compound	system	theory	remark	relative energy (polar Pca2_1 phase = 0) [meV per formula unit]
HfO2 + 6.25 at.% Fe (cation basis), orthorhombic Pbca, antipolar, with 1.56% of O sites empty to balance the dopant charge	zero pressure, one Hf30Fe2O63 SQS	DFT-r2SCAN	not checked against measurements	-9.1